Simulation summary

[GGA-PBE] Ge2ScBiSeTe4 (space group Cm, no. 8) (remark: doubtful: the cell and its end members may not have kept one structure): ΔE_mix vs. Cm Ge2Bi2SeTe4 and Cm Ge2Sc2SeTe4 = 14.67 meV atom⁻¹